Calculated properties

crystal	symmetry	theory	result
NbVWMo2	P21/m, no. 11	DFT (r2SCAN)	real part ε1 of the complex permittivity for 633 nm light -2.4; ε2 at 633 nm 27
ScVCl6	C2/c, no. 15	r2SCAN+U+rVV10	average volume per atom 24.3 Å³ per atom
EuMn2O8	P-3m1, no. 164	r2SCAN+rVV10	ħω_p (intraband, unscreened) 0.85 eV; lowest bulk plasmon energy 7.70 eV; solar-weighted absorptance of an optically thick sample 78 %; VLT (10 nm film) 64 %; hyperbolic bandwidth 0.00 eV; average interband ε₂ between 800 and 2500 nm 3.1
Ca2Pd4AgSb3	P-4m2, no. 115	DFT (r2SCAN)	Ca 3d partial density of states at the Fermi level per eV per Ca atom 0.33; Pd 4d partial density of states at the Fermi level per eV per Pd atom 0.33; Ag 4d partial density of states at the Fermi level per eV per Ag atom 0.060; Sb 5s partial density of states at the Fermi level per eV per Sb atom 0.041; Sb 5p partial density of states at the Fermi level per eV per Sb atom 0.61